Simulation summary

Crystal; Space group; System; Theory; Remark; Highest optical phonon frequency at Γ [cm^-1]
ZnPtCoTa; I-4m2; -; PET-OMat-S (machine-learned potential); without LO-TO splitting; 204
ZnMgRb2STe2; Cm; -; PET-OMAD-S (machine-learned potential); without LO-TO splitting; 387
In2Sc3YN6; P3m1; (10-10) in-plane biaxial strain of +1.5%; HSE06; without LO-TO splitting; 641
Hf2GeSiO8; Cmm2; -; MACE-MPA-0 (machine-learned potential); without LO-TO splitting; 829